DFT results

compound  space group  method  site moments (Mn) [μB]  site moments (Ni) [μB]  site moments (Ru) [μB]
MnNiRuZn  P4mm  r2SCAN meta-GGA  3.34  0.65  -0.46